Crystal	Case	Theory	Distance between the W-W neighbours that the load stretches most (at 0% strain) [Å]	Radius of the largest cavity at a strain of 0%, from its centre to the nearest nucleus [angstrom]
the Σ7 (321)[-111] symmetric tilt grain boundary in bcc W	pulled along its normal at 0 K with the lateral lattice held, 60-site bicrystal 5.5 Å across at its narrowest with boundaries 13 Å apart, 450 eV cutoff, strain counted from the clean bicrystal's length	r2SCAN meta-GGA	2.84	2.1